Calculated properties

C4H16Cl2CuN4O8 in P-1
functional: r2SCAN+rVV10
electron density-of-states effective mass: 12 m_e
effective density of states at the conduction band edge at 300 K: 1.1e+21 per cm³
ΔE to next CB (same spin): 2.55 eV
E_CBM(opposite spin) − E_CBM: 2.57 eV
mh: 15 m_e
mdh*: 10 m_e

Be15Cu8Ta6 in Fm-3m, cubic
functional: r²SCAN
avg. Bader charge (Ta): 0.58 e
avg. Bader charge (Cu): -1.91 e
avg. Bader charge (Be): 0.79 e

Al5PtCa in P4/mmm, tetragonal
functional: r²SCAN
bulk modulus B: 89 GPa

HfNi3Ga2 in P63/mmc
functional: r²SCAN
remark: metallic, and in good metals electrons carry most of the heat
ratio of bulk modulus to shear modulus: 2.41
longitudinal speed of sound: 5.14 km s⁻¹
transverse speed of sound: 2.66 km s⁻¹
mean sound velocity vm: 2.98 km s⁻¹
Debye temp.: 373 K
minimum lattice contribution to the thermal conductivity: 1.0 W m-1 K-1

CuHPO3·2H2O in P2_12_12_1, orthorhombic
functional: r2SCAN shifted to the HSE06 gap
zero-frequency electronic refractive index: 1.60
ion-clamped dielectric constant: 2.55
index of refraction n for 589 nm light: 1.61
birefringence Δn at long wavelengths: 0.036
Δn at 589 nm: 0.040
V-number: 46

AgCrS2 (silver chromium disulfide) in P6_3/mmc, hexagonal
functional: r²SCAN
electron occupation of the 4d subshell per silver atom: 9.8
centroid of the occupied Ag 4d PDOS (E_VBM = 0): -3.77 eV
electron occupation of the 3d subshell per chromium atom: 4.7
centroid of the occupied Cr 3d PDOS (E_VBM = 0): -2.16 eV
electron occupation of the 3p subshell per sulfur atom: 4.7
centroid of the occupied S 3p PDOS (E_VBM = 0): -3.11 eV

C14H18BrNO3 in P-1, triclinic
functional: r2SCAN+rVV10
E_hull: 197 meV per atom
cohesion energy: 4.68 eV atom⁻¹
volumetric mass density: 1.55 g cm⁻³

Ni9MnV2 in P4/mmm, tetragonal
functional: r²SCAN
bulk modulus B: 218 GPa

Y2NiIr2 in C2/c
functional: r²SCAN
interband contribution to ε2 at 0.5 eV: 65
interband contribution to ε2 at 0.75 eV: 51
interband contribution to ε2 at 1 eV: 37
interband contribution to ε2 at 1.25 eV: 34
interband contribution to ε2 at 1.5 eV: 30
interband contribution to ε2 at 2 eV: 19

RhBa6N2Cl3 in C2/m, monoclinic
functional: r2SCAN+rVV10
E_hull: 0.0 meV per atom
cohesion energy: 4.26 eV atom⁻¹
volumetric mass density: 5.09 g cm⁻³

MoW2Ta6 in C2/m, monoclinic
functional: r²SCAN
C46: -5.3 GPa

IrRu3Y2 in P6_3/mmc, hexagonal
functional: r²SCAN
ratio of absorption cross-section to particle volume for a small sphere suspended in water at wavelengths of 400 to 700 nm: 11 μm²/μm³
ratio of absorption cross-section to particle volume for a small sphere suspended in water at wavelengths of 700 to 1350 nm: 3.1 μm²/μm³

MnBe2SrF8 in C2/m, monoclinic
functional: r2SCAN+U
magnetic moment per atom: 0.4 Bohr magnetons per atom

CaAl2Si2O8 in P21
functional: r²SCAN
electron occupation of the 3p subshell per aluminum atom: 0.7
centroid of the occupied Al 3p PDOS (E_VBM = 0): -3.39 eV
electron occupation of the 3p subshell per silicon atom: 0.9
centroid of the occupied Si 3p PDOS (E_VBM = 0): -3.89 eV
electron occupation of the 2p subshell per oxygen atom: 5.2
centroid of the occupied O 2p PDOS (E_VBM = 0): -2.31 eV

C20H22Ag2F12O4S4 in P-1, triclinic
functional: r2SCAN+rVV10
hole eff. mass (9° from bc-plane normal): 9.4 m_e
hole effective mass at 20° from the normal to the ac plane: 24 m_e

In2AgPt9 in P4/mmm, tetragonal
functional: r²SCAN
mean atoms-in-molecules (AIM) basin volume for Pt: 17.0 Å³
mean atoms-in-molecules (AIM) basin volume for Ag: 13.5 Å³
mean atoms-in-molecules (AIM) basin volume for In: 12.6 Å³

AlPd9Hf2 in P4/mmm, tetragonal
functional: r²SCAN
Hf-site Vzz: 0.31 ×10²¹ V/m²
Hf quadrupolar asymmetry parameter ηQ: 0.00
abs(CQ) for Hf: 25.4 MHz
frequency of the uppermost Hf NQR line: 5.43 MHz
Al-site Vzz: -0.03 ×10²¹ V/m²

C11H9FN2O3 in P-1, triclinic
functional: r2SCAN+rVV10
E_hull: 295 meV per atom
cohesion energy: 5.10 eV atom⁻¹
volumetric mass density: 1.63 g cm⁻³

CrAgIO6 in P-31c, trigonal
functional: r²SCAN
resistivity × MFP, worst axis: 118 ×10⁻¹⁶ Ω m²
charge-current spin polarization Pj: 100 %

TiFeLaSrO6 in F-43m, cubic
functional: r2SCAN+U
magnetic moment per atom: 0.0 Bohr magnetons per atom

CuNi4La2P3 in P-4m2, tetragonal
functional: r²SCAN
abs(CQ) for Cu: 18.4 MHz
frequency of the uppermost Cu NQR line: 9.22 MHz

BiOF in Pnma
functional: r²SCAN
bulk modulus B: 53 GPa

In2Pd8P in Immm, orthorhombic
functional: r²SCAN
N(EF): 0.37 per eV per atom

Mo3Zr2Si4 in Pnma, orthorhombic
functional: r²SCAN
enthalpy of formation: -0.7 eV atom⁻¹